First-principles data

intermediate state in Cd-S bond cleavage by HCl(aq) in CdS modeled as the cluster Cd(OH)(H₂O)₂-SH, 3 further explicit waters, etchant at 1 mol/L, its parts already together, a path on which the metal first binds the new group; at this point: with the bond whole and a new group other than water on the metal | ωB97M-V/SMD//B3LYP-D4 | Cd–S(leaving group) Wiberg bond index 0.39 | intrinsic atomic orbital (IAO) charge on the Cd center 1.43 e | intrinsic atomic orbital (IAO) charge of the departing sulfur -0.76 e | Wiberg bond index of the newly formed Cd–Cl bond 0.25